DFT results

Crystal & Space group & System & Functional & Vibrational energy ħω of He in the fixed host (lowest of three modes) [meV] & Vibrational energy ħω of He in the fixed host (middle of three modes) [meV] & Vibrational energy ħω of He in the fixed host (highest of three modes) [meV] \\
\hline
Ti$_2$N & P4$_2$/mnm, #136 & one He atom captured by the Ti monovacancy, nearest neighbors of He: 3 N & r²SCAN & 29 & 62 & 86 \\